{"formula": "Bi4S7Sb", "sg": "Cm, no. 8", "xc": "r2SCAN+rVV10", "DOS at the Fermi level (SOC included) [per eV per atom]": 0.26}
{"formula": "CuLa2MnO8Sr2", "sg": "C2/m, no. 12", "xc": "r2SCAN+U", "conduction-band density-of-states effective mass [m₀]": 1.7, "effective density of states at the conduction band edge at 300 K [cm^-3]": 5.4e+19, "separation between the lowest conduction band and the next one of the same spin [eV]": 0.16, "mh* [m₀]": 1.5, "m*_DOS,h [m₀]": 3.0, "valence-band effective DOS at 300 K [cm^-3]": 1.3e+20}